Calculated properties

triclinic La₂YTl₃S₃TeSe₂ [P1, no. 1] was studied in rev-vdW-DF2, where its directional harmonic mean hole mass ⟨1/mh*⟩⁻¹ equals 0.359 mₑ and its E_mix (ref. La₃Tl₃S₃TeSe₂ and Y₃Tl₃S₃TeSe₂, both Cm) equals 5.346 meV atom⁻¹.
tetragonal ordered Zn₀.₂₅Hg₀.₇₅Se [I4̄2m, no. 121] was studied in Stillinger-Weber (force field), where its C44 equals 25.03 GPa, its ν_VRH equals 0.332, its longitudinal wave velocity of the polycrystalline aggregate equals 3.295 km s⁻¹, its speed of sound (shear waves, polycrystal) equals 1.653 km s⁻¹ and its Debye temperature (elastic) equals 184.6 K.
rhombohedral Sr₂AuN [R3̄m, no. 166] was studied in mTASK, where its average electron effective mass equals 0.27 mₑ.
Within HSE06 hybrid DFT, InAlGa2PSb3 [Cm] is found to have an E_mix (ref. InGa₃PSb₃ and InAl₃PSb₃, both R3m) of 1.610 meV atom⁻¹.